Computed values

Cl2 Hg1 Sb2 Se2 (#12) | r2SCAN+rVV10 shifted to the HSE06 gap | index of refraction at 589 nm for light polarized 51° from the c-axis 3.30 | refractive index for 589 nm light polarised at an angle of 34° to the a-axis 3.44 | index of refraction along b at a wavelength of 589 nm 3.68
Cs2 H6 Ir1 Na1 (#164) | r2SCAN | unsigned quadrupole coupling constant (QCC) of Na 9.87 MHz | max. NQR freq. (Na) 4.94 MHz | V_zz at the H nucleus 1.14 ×10²¹ V/m² | (V_xx − V_yy)/V_zz at the H site 0.10 | unsigned quadrupole coupling constant (QCC) of H 0.079 MHz | max. NQR freq. (H) 0.061 MHz
F1 Ir1 Se2 (#160) | r2SCAN shifted to the HSE06 gap + SOC | zero-frequency electronic refractive index 2.96 | ε_∞ 8.78 | refractive index n (λ = 589 nm) 3.54 | long-wavelength birefringence 0.675 | birefringence at 589 nm 1.103 | E_onset (direct absorption, α = 1/μm) 2.25 eV
K2(ClF4)(HF2) (P-1) | r2SCAN | unsigned quadrupole coupling constant (QCC) of H 0.052 MHz | max. NQR freq. (H) 0.041 MHz | V_zz at the Cl nucleus -73.8 ×10²¹ V/m² | (V_xx − V_yy)/V_zz at the Cl site 0.01 | unsigned quadrupole coupling constant (QCC) of Cl 146 MHz | max. NQR freq. (Cl) 72.9 MHz
Ge1 In1 Ir1 (#129) | r2SCAN | volume per atom 19 Å^3/atom
Ba2 Ga2 In1 Sb4 (#12) | r2SCAN+rVV10 | real part of the relative permittivity at 633 nm 9.2 | dielectric loss factor ε″ at 633 nm wavelength 16
Fe2 Te4 V1 (#12) | r2SCAN | N(E_F) 0.46 per eV per atom
Ba2 Ca1 Cu1 F14 Mn2 (#15) | r2SCAN+U | volume magnetization μ_0M 0.30 T
Ba1 Pt2 S3 (#92) | r2SCAN | slope of E_g versus pressure 45.8 meV/GPa | calculated derivative of the band gap with respect to ln V -3.21 eV | B 70.1 GPa
CsNpVI6 (P312) | HSE06 | calculated smallest direct band-gap energy E_g,dir 3.62 eV
Ge1 Sn1 Te2 Zr2 (#115) | r2SCAN | L* value 75 | a* coordinate in CIELAB color space 0.00 | b* value 1 | CIELAB chroma C* 1
K2Nb3Br9 (C2/m) | r2SCAN+rVV10 | electron effective mass m* 6.10 m_0
N4 Np1 U2 Zr1 (#10) | r2SCAN | volume per atom 14 Å^3/atom
Co1 Cu1 Ga4 Sc2 (#38) | r2SCAN | single-crystal elastic constant C44 52.9 GPa | single-crystal elastic constant C55 77.8 GPa | single-crystal elastic constant C66 108 GPa
Co1 Mn1 Ti4 (#123) | r2SCAN | first-neighbor distance r(Ti–Co) 2.58 angstrom | first-neighbor distance r(Ti–Mn) 2.79 angstrom
ScAlV2O6 (P1) | r2SCAN+U | per-atom electron population of the occupied O(2p) states 5.0 | O 2p-band center vs. VBM (occupied states) -4.43 eV
NaAu2Sb2 (C2/m) | r2SCAN+rVV10 | mean Bader atomic volume of sodium 10.1 Å³ | mean Bader atomic volume of gold 26.2 Å³ | mean Bader atomic volume of antimony 29.7 Å³
UPCl10 (P-1) | r2SCAN+rVV10 | conduction-band effective mass along b 2.8 m_0 | electron effective mass at 2° from the normal to the bc plane 25 m_0
Sr2CaMg9 (R-3m) | r2SCAN | spectral reflectance R(λ) at 450 nm 71 % | spectral reflectance R(λ) at 550 nm 69 % | spectral reflectance R(λ) at 633 nm 72 % | spectral reflectance R(λ) at 650 nm 73 %
Ca4 Pd1 Pt3 (#123) | r2SCAN | plasma energy ħω_p 3.00 eV | √⟨v_F²⟩ 5.76 ×10⁵ m/s | λ × ρ_0 34.5 ×10⁻¹⁶ Ω m² | lowest free-carrier plasma energy 2.64 eV | largest principal value of ω_p 3.16 eV | ρλ product along the best axis 31.5 ×10⁻¹⁶ Ω m²
Ag2 Ca5 Rh2 (#64) | r2SCAN | V_zz at the Rh nucleus 0.51 ×10²¹ V/m² | (V_xx − V_yy)/V_zz at the Rh site 0.86 | V_zz at the Ag nucleus -2.45 ×10²¹ V/m² | (V_xx − V_yy)/V_zz at the Ag site 0.23
Br2 C1 Ho1 Y1 (#156) | r2SCAN+rVV10 | heat of formation -1.6 eV/atom
K3 Na1 O6 Se2 (#164) | r2SCAN | single-crystal elastic constant C11 68.2 GPa | single-crystal elastic constant C12 24.4 GPa | single-crystal elastic constant C13 17.7 GPa | single-crystal elastic constant C33 49.3 GPa | single-crystal elastic constant C44 11.0 GPa | single-crystal elastic constant C14 1.6 GPa
Cu15 La2 Zn2 (#166) | r2SCAN | absorptive part of the interband relative permittivity at 3 eV 10 | absorptive part of the interband relative permittivity at 5 eV 5.7
O1 Te1 Zr1 (#129) | r2SCAN | r2SCAN band gap without spin-orbit coupling 0.86 eV
CsCl-type MnRh | r2SCAN | normalized volume derivative of the magnetic moment, (V/M)(dM/dV) 0.50 | B 174 GPa
Sc3Os2Al (P4/mmm) | r2SCAN | average Sc Bader charge 1.50 e | average Os Bader charge -1.83 e | average Al Bader charge -0.82 e
Cs2 F12 Mn3 Pu1 (#12) | r2SCAN+U | heat of formation -3.2 eV/atom
La3 Ru2 Si4 (#12) | r2SCAN | absorptive part of the interband relative permittivity at 3 eV 13 | absorptive part of the interband relative permittivity at 5 eV 9.1
P1 Pd1 Pt5 (#123) | r2SCAN | per-atom electron population of the occupied Pd(4d) states 9.3 | palladium 4d band centre (filled states only, Fermi level at zero) -2.80 eV | per-atom electron population of the occupied Pt(5d) states 8.9 | platinum 5d band centre (filled states only, Fermi level at zero) -3.44 eV | per-atom electron population of the occupied P(3p) states 3.3 | phosphorus 3p band centre (filled states only, Fermi level at zero) -6.81 eV
Cl2 F8 K1 (#97) | r2SCAN | N(E_F) 1.01 per eV per atom
InAlW2O8 (P-3m1) | r2SCAN+U | bulk modulus divided by modulus of rigidity 1.61 | v_l 3.92 km s⁻¹ | transverse sound velocity 2.29 km s⁻¹ | mean acoustic wave velocity 2.54 km s⁻¹ | Debye temperature θ_D 298 K | theoretical minimum κ_L 0.73 W/m-K